According to DFT (PBEsol), an O dopant on a B site in orthorhombic FeNiB (iron nickel boride) [Pnma] (1 out of 8) has a N(E) within ~0.4 eV of E_F of 0.689 states/eV per atom, a spin polarization near E_F of -42.49 %, a net spin magnetic moment per cell of 18.78 μ_B and a largest atomic spin magnetic moment of 2.292 μ_B. According to DFT (PBEsol), tetragonal Mn10FeCoNi8 intermetallic [I4/m] has a N(E) within ~0.4 eV of E_F of 0.850 states/eV per atom, a spin polarization near E_F of -7.15 %, a largest atomic spin magnetic moment of 3.443 μ_B and an energy relative to the composition-weighted average of Mn5FeNi4 and Mn5CoNi4 in their P4/m forms of 1.213 meV/atom. According to DFT (PBEsol), a Cd dopant on an Ag site (13-fold site) in hexagonal Pd2Ag7 intermetallic [P-62m] (1 out of 21) has a N(E) within ~0.4 eV of E_F of 0.321 states/eV per atom. At the DFT (PBEsol) level, a neutral Se interstitial in Pd2AsSe [P21/c] (32-atom cell) shows a N(E) within ~0.4 eV of E_F of 0.472 states/eV per atom.